Computed values

C$_{4}$H$_{14}$F$_{5}$N$_{2}$Sc (No. 72); r2SCAN+rVV10; ratio of bulk to shear moduli (K/G): 2.43; longitudinal sound velocity: 5.43 km/s; shear sound velocity: 2.80 km/s; average sound speed v$_{avg}$: 3.14 km/s; Θ$_{D}$: 464 K; minimum lattice thermal conductivity: 1.5 W/m·K
V$_{2}$Se (vanadium selenide) (No. 129); r2SCAN+rVV10 (remark: metallic, and in good metals electrons carry most of the heat); ratio of bulk to shear moduli (K/G): 1.63; longitudinal sound velocity: 4.68 km/s; shear sound velocity: 2.72 km/s; average sound speed v$_{avg}$: 3.02 km/s; Θ$_{D}$: 358 K; minimum lattice thermal conductivity: 0.89 W/m·K
Ho$_{11}$In$_{6}$Si$_{4}$ (holmium indium silicide) (No. 139); r²SCAN (remark: metallic, and in good metals electrons carry most of the heat); ratio of bulk to shear moduli (K/G): 1.60; longitudinal sound velocity: 4.01 km/s; shear sound velocity: 2.34 km/s; average sound speed v$_{avg}$: 2.60 km/s; Θ$_{D}$: 265 K; minimum lattice thermal conductivity: 0.57 W/m·K
AlSiP (P3m1); r²SCAN; ratio of bulk to shear moduli (K/G): 1.62; longitudinal sound velocity: 8.44 km/s; shear sound velocity: 4.91 km/s; average sound speed v$_{avg}$: 5.45 km/s; Θ$_{D}$: 593 K; minimum lattice thermal conductivity: 1.4 W/m·K
Sc4Bi2PSe (P2/m); r²SCAN (remark: metallic, and in good metals electrons carry most of the heat); ratio of bulk to shear moduli (K/G): 1.67; longitudinal sound velocity: 4.67 km/s; shear sound velocity: 2.70 km/s; average sound speed v$_{avg}$: 2.99 km/s; Θ$_{D}$: 313 K; minimum lattice thermal conductivity: 0.69 W/m·K
Sc2Pt2In (Immm); r²SCAN (remark: metallic, and in good metals electrons carry most of the heat); ratio of bulk to shear moduli (K/G): 3.15; longitudinal sound velocity: 4.23 km/s; shear sound velocity: 2.00 km/s; average sound speed v$_{avg}$: 2.25 km/s; Θ$_{D}$: 250 K; minimum lattice thermal conductivity: 0.64 W/m·K
Ta-Fe-Ru compound Ta$_{3}$Fe$_{2}$Ru (No. 123); r²SCAN (remark: metallic, and in good metals electrons carry most of the heat); ratio of bulk to shear moduli (K/G): 2.65; longitudinal sound velocity: 4.98 km/s; shear sound velocity: 2.49 km/s; average sound speed v$_{avg}$: 2.80 km/s; Θ$_{D}$: 339 K; minimum lattice thermal conductivity: 0.92 W/m·K
CaScMg2Pd4 (R-3m); r²SCAN (remark: metallic, and in good metals electrons carry most of the heat); ratio of bulk to shear moduli (K/G): 3.05; longitudinal sound velocity: 4.14 km/s; shear sound velocity: 1.97 km/s; average sound speed v$_{avg}$: 2.22 km/s; Θ$_{D}$: 253 K; minimum lattice thermal conductivity: 0.66 W/m·K
TaNb$_{3}$N (tantalum niobium nitride) (No. 10); r²SCAN (remark: metallic, and in good metals electrons carry most of the heat); ratio of bulk to shear moduli (K/G): 2.31; longitudinal sound velocity: 5.89 km/s; shear sound velocity: 3.08 km/s; average sound speed v$_{avg}$: 3.45 km/s; Θ$_{D}$: 411 K; minimum lattice thermal conductivity: 1.1 W/m·K
PtCr2O6 (Pnnm); r2SCAN+U; ratio of bulk to shear moduli (K/G): 1.96; longitudinal sound velocity: 6.34 km/s; shear sound velocity: 3.50 km/s; average sound speed v$_{avg}$: 3.90 km/s; Θ$_{D}$: 531 K; minimum lattice thermal conductivity: 1.6 W/m·K
Sr$_{3}$CuRhO$_{6}$ (strontium copper rhodium oxide) (No. 15); r²SCAN; ratio of bulk to shear moduli (K/G): 1.92; longitudinal sound velocity: 5.64 km/s; shear sound velocity: 3.12 km/s; average sound speed v$_{avg}$: 3.48 km/s; Θ$_{D}$: 434 K; minimum lattice thermal conductivity: 1.2 W/m·K
C$_{8}$H$_{10}$CoN$_{4}$O$_{6}$S$_{2}$ (No. 2); r2SCAN+rVV10; ratio of bulk to shear moduli (K/G): 2.37; longitudinal sound velocity: 5.00 km/s; shear sound velocity: 2.59 km/s; average sound speed v$_{avg}$: 2.90 km/s; Θ$_{D}$: 405 K; minimum lattice thermal conductivity: 1.2 W/m·K
Ba$_{3}$NbAs$_{3}$O (No. 62); r2SCAN+rVV10; ratio of bulk to shear moduli (K/G): 2.49; longitudinal sound velocity: 3.62 km/s; shear sound velocity: 1.85 km/s; average sound speed v$_{avg}$: 2.08 km/s; Θ$_{D}$: 196 K; minimum lattice thermal conductivity: 0.41 W/m·K
Fe5O2F8 (P21); r2SCAN+U; ratio of bulk to shear moduli (K/G): 2.85; longitudinal sound velocity: 6.34 km/s; shear sound velocity: 3.10 km/s; average sound speed v$_{avg}$: 3.48 km/s; Θ$_{D}$: 457 K; minimum lattice thermal conductivity: 1.4 W/m·K
CaLaMnMoO$_{6}$ (No. 7); r2SCAN+U; ratio of bulk to shear moduli (K/G): 2.36; longitudinal sound velocity: 6.40 km/s; shear sound velocity: 3.33 km/s; average sound speed v$_{avg}$: 3.73 km/s; Θ$_{D}$: 477 K; minimum lattice thermal conductivity: 1.3 W/m·K
Ba3CrTa2O9 (C2/m); r2SCAN+U; ratio of bulk to shear moduli (K/G): 1.77; longitudinal sound velocity: 5.69 km/s; shear sound velocity: 3.23 km/s; average sound speed v$_{avg}$: 3.59 km/s; Θ$_{D}$: 444 K; minimum lattice thermal conductivity: 1.2 W/m·K